* ScB3N4 (space group Pmm2), on the lattice of AlB3N4: LDA near-Fermi-level density of states (DOS, window half-width ≈ 0.2 eV) 0.203 states/eV per atom
* Ge3Sn3N8 (space group R3): GGA-PBEsol V/N 13.0 Å^3/atom
* VHfZrNbO8 (space group I-4), at 1.5 GPa: GGA-PBEsol net spin moment 0.17 μB per atom
* CuCaP (space group P63/mmc), -1.5% uniaxial strain along [0001]: PET-OMAD-S (machine-learned potential) strain energy per atom 1.062 meV per atom, σ_uniaxial (tensile > 0) -1.274 GPa